[DFT (LDA)] wurtzite AlN with Sc on 41.7% of the cation sites, (0001) film at -1% biaxial strain, one quasi-random Al28Sc20N48 cell, uniform polarization reversal through the layered hexagonal structure (remark: the same calculation in r2SCAN+rVV10 missed its lab check; real films switch at far lower fields): E_c,int from the path's maximum slope, forward direction = 17.0 MV/cm, intrinsic E_c from the steepest slope of the path (backward) = 17.3 MV/cm
[DFT-r2SCAN] wurtzite ZnO, point defect Fe_Zn, most favourable atomic arrangement for each defect charge (remark: not checked against measurements): Ω_rel for q = +1 with E_F at the valence-band maximum = 2.4 Å³, Ω_rel for q = +1 with E_F at the conduction-band minimum = 4.0 Å³, strain derivative of the defect formation energy, dE_f/dε, for biaxial tension in the (001) plane, q = +1, E_F at the VBM = -36 meV/%, slope of defect formation energy vs. tensile strain, uniaxial stress along [100], charge +1, Fermi level at the valence band edge = -9 meV/%
[transition-state theory on r²SCAN+rVV10] amorphous Al2O3 with 7.2 OH per nm², Mo(CO)6 adsorbed on a full inhibitor layer of (dimethylamino)dimethyl(octyl)silane (bound by SiMe2(nOct)(NMe2) + H* → SiC10H23* + C2H7N; 2.7 per nm²), less one molecule per cell,, 1.11 nm² cell (remark: not checked against measurements; one patch of a glass that a learned potential made; the slab has a lower form; with estimated vibrations): molecular desorption activation energy from the local Arrhenius slope at 250 °C = 0.46 eV, log₁₀ of the Arrhenius prefactor for desorption of the intact molecule, in s⁻¹, at 250 °C = 16.4, 150 °C rate constant for desorption as the intact molecule, as log10(k/s⁻¹) = 11.0, 250 °C rate constant for desorption as the intact molecule, as log10(k/s⁻¹) = 12.0, 350 °C rate constant for desorption as the intact molecule, as log10(k/s⁻¹) = 12.7
[DFT-r2SCAN] WSi2 [I4/mmm, #139], silver diffusion via vacancies, substitutional on the Si site, paired with V_Si (remark: not checked against measurements; may not be converged with the cell's size): vacancy–solute binding energy, positive for attraction = -0.37 eV
[RPBE//rev-vdW-DF2] iPr-dad adsorbed on Al/Co-terminated CoAl(110), iPr-dad: 1,4-diisopropyl-1,4-diazabutadiene (remark: the same calculation in rev-vdW-DF2 missed its lab check): adsorption energy (negative values indicate binding) = -0.92 eV, E_f [CH4(g)/NH3(g)/H2(g) reference] = 8.68 eV
[ωB97M-V//ωB97X-D3(BJ)] homogeneous gas-phase protolytic reaction between MoO2Br2 and N2H4 producing MoO2(NH2NH)Br and HBr (remark: this method missed its lab check on activation energies): singlet TS enthalpy at 298 K with respect to the isolated reactants (step 2 of 2) = -0.2 kJ mol⁻¹
[ωB97M-V//ωB97X-D3(BJ)] gas-phase dissociative electron attachment e⁻ + BBr3(py) → BBr2(py)⁻ + Br, py: pyridine (remark: not checked against measurements): reaction threshold energy from thermochemistry at 0 K = 1.99 eV
[transition-state theory on ωB97M-V//r²SCAN+rVV10] a-HfO2 (6.7 OH/nm²), reaction O-H* + HfCp2Me2 → O-Hf(C5H5)Me2* + CpH (HfCp2Me2 = bis(cyclopentadienyl)dimethylhafnium) at a full inhibitor layer of trimethoxy(propyl)silane (bound by Si(nPr)(OMe)3 + H* → SiC5H13O2* + CH4O; 2.5 per nm²), less one molecule per cell,, supercell area 1.19 nm², p_gas = 10 Pa (remark: not checked against measurements; from a constrained structure, not a true saddle; one patch of a glass that a learned potential made; with estimated vibrations): log10 of the net rate per site in s⁻¹ at 150 °C, ignoring competing reactions = -26.6, log10 of the net rate per site in s⁻¹ at 250 °C, ignoring competing reactions = -22.0, log10 of the net rate per site in s⁻¹ at 350 °C, ignoring competing reactions = -18.9
[DFT-r2SCAN] amorphous phase of In-Ga-Zn-O with 1:1:2 cation stoichiometry, In atom (bonded to 5 O at 2.06 to 2.17 Å), defect-free, melt-quenched sample 2 (remark: such values missed their lab check, which had only other elements; a learned potential made the glass; the sign means little, as η is near 1): ¹¹⁵In nuclear quadrupole coupling constant (C_Q) = 132 MHz, asymmetry parameter η of the electric field gradient tensor = 0.92
[PBE0-D3(BJ)//ωB97X-D3(BJ)] gaseous AsBr3, name: arsenic tribromide: vertical ionization potential = 9.91 eV
[PBEsol ΔSCF on r²SCAN+rVV10 geometries] p(2×2)-O/Ir(111) (0.25 ML, fcc hollow), surface Ir atom (bonded to 9 Ir, and to Cl of the adsorbate; 1.2 Å below the adsorbate-free surface's top heavy atom) beside intact adsorbed SiCl4, at a coverage of 0.98/nm² (remark: its lab check passed, but had no case like this; at best metastable, as a reacted form is lower): BE(Ir 4f7/2) relative to the Fermi edge with single-line experimental calibration = 60.25 eV, iridium 4f7/2 core-electron binding energy shift (ΔCEBE) from the same level in the substrate = -0.56 eV
[CCSD(T)//ωB97X-D3(BJ)] gas-phase ion-pair formation e⁻ + CoCp(CO) → CoCp⁻ + CO⁺ + e⁻ (remark: not checked against measurements; some of this molecule's thresholds have a large triples correction; a structure keeps a stray imaginary mode): reaction threshold energy from thermochemistry at 0 K = 15.24 eV